- Hf3CuZn8 (Cm), neutral vacancy on the Zn sublattice (V_Zn) (site 1 of 4), 36 atoms/cell: BEEF-vdW mean density of states in a window of roughly ±0.4 eV centred on EF 0.608 states/eV per atom
- TaMo3Se8 (Imm2), Bi-on-Mo substitution (Bi_Mo) (site 2 of 2), on 1 of 6 sublattice sites: r²SCAN+D3(BJ) mean density of states in a window of roughly ±0.4 eV centred on EF 0.448 states/eV per atom
- Ca2Pd2Cu (Immm), neutral Pd antisite on the Cu site (Pd_Cu), 30 atoms/cell: r²SCAN+SOC mean density of states in a window of roughly ±0.4 eV centred on EF 0.349 states/eV per atom
- Ba3Zn4Ga2 (C2/m), Ge substituting for Ga, 16.7% Ge: HSE06 mean density of states in a window of roughly ±0.4 eV centred on EF 0.576 states/eV per atom